| formula | system | functional | remark | result |
|---|---|---|---|---|
| amorphous InGaZnO4 | Ga atom (with a share of the trapped electrons; neighbours O at 1.88, 1.91 and 1.93 Å; nearest metal Ga at 2.70 Å; 3.1 Å from the defect) at interstitial H (charge -1; as a hydroxyl; nearest metals Zn at 2.6 Å, Zn at 2.7 Å, In at 2.7 Å, Ga at 3.1 Å and Ga at 3.3 Å) | HSE06 on r²SCAN geometries | such values missed their lab check; a learned potential made the glass; metals trap two of the electrons, and in HSE06 such forms are almost never as stable as charge +1; includes a lasting rearrangement of the glass; the sign means little, as η is near 1 | ⁷¹Ga QCC (C_Q) -23.0 MHz; electric field gradient asymmetry parameter 0.90 |
| amorphous Ga2O3 | Ga atom (bonded to 5 O at 1.88 to 2.01 Å) (the 3rd highest in coupling of 3 such), no defects, quench #3 | LAK on r²SCAN geometries | such values missed their lab check; a learned potential made the glass | ⁷¹Ga QCC (C_Q) -12.7 MHz |